DFT results

HfO2 (hafnium oxide) (No. 29), Zr-for-Hf substitution neighboring an O interstitial (Zr_Hf–O_i), charge +1, spin 1/2, about C1 symmetry, nucleus: Hf with 7 O at 2.03 to 2.25 Å, 4.56 Å from the atom with the most spin by r2SCAN on HSE06 geometries (remark: this charge is never the stable one; the electron may be partly the host's own) -> atomic spin population (Voronoi partitioning) 0.002 electrons
4H-silicon carbide, Ru-for-Si substitution (Ru_Si), 4H polytype, charge +1, spin 1/2, on the hexagonal site of Si, about C1 symmetry, nucleus: Si with 4 C at 1.88 to 1.91 Å, 3.1 Å from the atom with the most spin by DFT-HSE06 (remark: sensitive to the k-mesh) -> atomic spin population (Voronoi partitioning) 0.019 electrons, integrated s spin density inside the atomic PAW sphere 0.003 electrons, p-projected spin magnetization within the atom's PAW sphere 0.012 electrons, d contribution to the site's PAW-sphere spin magnetisation 0.001 electrons
diamond cubic silicon, substitutional S atom neighboring a substitutional S atom (S_Si–S_Si), charge +1, spin 1/2, about D3d symmetry, nucleus: Si with 4 Si at 2.35 to 2.36 Å, 3.86 Å from the atom with the most spin, mean of 6 alike by PBEsol on HSE06 geometries (remark: probably depends on the cell's size; sensitive to the k-mesh) -> atomic spin population (Voronoi partitioning) 0.006 electrons